compound, system, theory, MgF displacement along the outward normal at t = 6.94 fs [Å], MgF displacement along the outward normal at t = 14.3 fs [Å], MgF displacement along the outward normal at t = 21.82 fs [Å], MgF displacement along the outward normal at t = 29.54 fs [Å], MgF displacement along the outward normal at t = 37.98 fs [Å], MgF displacement along the outward normal at t = 47.43 fs [Å]
"fluorinated MgO(111), with 13.1 bridging F per nm²", "recoil ejection of MgF from the surface, kick along the outward normal to the group MgF as a whole with ligands that it shared with its neighbours, which has 3 Mg-O, 2 Mg-F and 2 F-Mg bonds to the surface and whose Mg lies 0.96 Å below the highest atom, 0.91 nm² cell at 0 K, one trajectory after a recoil of 14.01 eV", r2SCAN molecular dynamics, 0.540, 1.06, 1.57, 2.06, 2.56, 3.08